{"formula": "MgCd2ZnS4", "sg": "P3m1", "case": "+1.6% uniaxial strain along [11-20]", "xc": "mBJ", "theoretical lowest direct bandgap [eV]": 2.870}
{"formula": "Zr2SSe3", "case": "sheet", "xc": "DFT-PBE", "formation energy from the elements [eV atom⁻¹]": -1.3}